Calculated properties

Formula; Symmetry; Functional; Formation energy per atom [eV/atom]
Zn4O(BO3)2; F4_132; r2SCAN; -1.9
Ti7Pd11In2; I4/mmm; r2SCAN; -0.6